DFT results

compound & space group & functional & average volume per atom [Å³/atom] \\
\hline
Li3UO4 & I4/mmm & DFT-HSE06 & 10.4 \\
GaLiNiCa & #160 & DFT-HSE06 & 18.9 \\